Simulation summary

BaSrPdCu [R3m]
functional: r2SCAN+rVV10
shear elastic modulus: 9.2 GPa
elastic modulus (E): 24.5 GPa
ν: 0.33
D_calc: 4.85 g/cc
bulk modulus −V(∂P/∂V): 21.9 GPa
universal anisotropy factor A_U: 3.1